compound & symmetry & method & SOC-induced band gap narrowing (HSE06) [eV] \\
\hline
Hg$_3$Bi$_4$Sb$_2$ & P-1, no. 2 & HSE06 with spin-orbit coupling & 0.00 \\
shandite-type Ni$_3$Sn$_2$S$_2$ & R-3m, no. 166 & HSE06 with spin-orbit coupling & 0.00 \\
nevskite (BiSe) & - & HSE06 with spin-orbit coupling & 0.00 \\
BiPd$_2$SbS$_2$ & P2$_1$, no. 4 & HSE06 with spin-orbit coupling & 0.00 \\
Pb$_4$SnSe$_5$ & R-3m, no. 166 & HSE06 with spin-orbit coupling & 0.47 \\
La$_2$BiTe & I4$_1$/amd, no. 141 & HSE06 with spin-orbit coupling & 0.00 \\
Bi$_3$SeS$_3$ & P2$_1$/m, no. 11 & HSE06 with spin-orbit coupling & 0.00 \\
Pb$_4$Bi$_2$Te$_7$ & R-3m, no. 166 & HSE06 with spin-orbit coupling & 0.98 \\
Sc$_3$AsSe$_2$ & Immm, no. 71 & HSE06 with spin-orbit coupling & 0.00 \\
AuGeTe & Pmn21 & HSE06 with spin-orbit coupling & 0.00 \\
ZnAlSbTe & R3m, no. 160 & HSE06 with spin-orbit coupling & 0.09 \\
CaZrNi2As2 & P63/mmc & HSE06 with spin-orbit coupling & 0.00 \\